{"compound": "AlB2N3", "system": "O_N center in a sheet, 8.33% O doping", "method": "hybrid DFT (HSE06)", "height between the outermost atoms [Å]": 0.000, "mean distance from the doped site to its 2 nearest neighbours [Å]": 1.488, "change in area per atom [%]": -0.255}
{"compound": "hafnium germanate", "space_group": "P-421m, no. 113", "system": "(100) facet, t_film = 9.2 Å", "method": "HISS", "electron affinity [eV]": 3.35}
{"compound": "LaScRu2O6", "space_group": "R3, no. 146", "method": "DFT (r2SCAN)", "density of states within about 0.4 eV of the Fermi level [states/eV per atom]": 0.383, "spin polarisation near the Fermi level [%]": -82.13, "largest spin moment on one atom [μB]": 0.821}
{"compound": "Ba5Ta4O15", "space_group": "P-3m1, no. 164", "system": "Cd_Ta center (3-fold site), substitution level 1/4", "method": "hybrid DFT (HSE06)", "substitution energy [eV]": 12.31}
{"compound": "UCr6P4", "space_group": "P-6m2, no. 187", "system": "neutral Cr_P center (9-fold site), 33-atom simulation cell", "method": "hybrid DFT (HSE06)", "density of states within about 0.4 eV of the Fermi level [states/eV per atom]": 0.649}
{"compound": "HfSeTe", "space_group": "P-3m1, no. 164", "system": "ultrathin sheet, layer count 2", "method": "vdW-DF2", "electron affinity [eV]": 5.00}
{"compound": "TaMo2CrN2", "space_group": "P4mm, no. 99", "method": "hybrid DFT (HSE06)", "remark": "doubtful", "largest spin moment on one atom [μB]": 2.748}
{"compound": "TiMnRh2", "space_group": "P4/mmm, no. 123", "system": "(110) facet, t_film = 6.5 Å", "method": "DFT (r2SCAN)", "work function [eV]": 4.58}
{"compound": "BaPt2Ga2", "space_group": "I4/mmm, no. 139", "system": "neutral Ba_i center, 25 atoms per supercell, pure elements as reference", "method": "DFT (r2SCAN)", "remark": "doubtful: the cell, or its vacuum, may be too small for this result", "formation energy [eV]": 2.08}
{"compound": "Mg3Cd3SSe5", "space_group": "Cm, no. 8", "method": "PBEsol+D3", "remark": "doubtful: it includes the strain energy of another functional's geometry", "formation energy [eV per atom]": -0.90}
{"compound": "CrIr2", "space_group": "Cmcm, no. 63", "system": "(001) facet, t_film = 10.6 Å", "method": "PET-OMat-S (machine-learned potential)", "surface energy [J/m²]": 2.44}
{"compound": "InAl5", "space_group": "P4/mmm, no. 123", "method": "SevenNet-0 (machine-learned potential)", "remark": "without LO-TO splitting", "highest zone-center phonon frequency [cm⁻¹]": 238}